Simulation summary

r2SCAN+rVV10 and r2SCAN predicts that rhombohedral BaSrTe2 (space group R-3m, No. 166) has a mean LO phonon frequency ω_LO of 19 meV.